Calculated properties

formula & case & theory & remark & isotropic ¹⁴N hyperfine coupling a [MHz] & axial ¹⁴N hyperfine coupling b (A∥ = a + 2b) [MHz] & quadrupole coupling eQVzz/h of ¹⁴N [MHz] & net spin on the atom (in its Voronoi cell) [electrons] \\
\hline
4H-SiC & $\mathrm{N_{C}}$–$\mathrm{Va_{Si}}$ pair, 4H polytype, charge 0, spin 3/2, on the hexagonal site of C and the quasi-cubic site of Si, about Cs symmetry, nucleus: N with 3 Si at 1.78 Å, part of the defect, 3.47 Å from the atom with the most spin & PBEsol on HSE06 geometries & a state with opposed spins is lower; not HSE06's ground state & 1.80 & 1.20 & -1.77 & 0.074 \\